DFT results

DFT (PBEsol) run on ditungsten nitride (space group P6₃/mmc), +4.5% (101̄0) biaxial strain finished: average volume per atom = 12.5 A^3/atom